DFT results

A dilute Cr solute in HfW7 [Im-3m] was studied in r²SCAN, where its heat of solution of Cr on W's site equals 0.63 eV, its heat of solution of Cr on W's site at saturation equals 0.63 eV and its change of volume by one atom of Cr on W's site equals -3.6 Å³.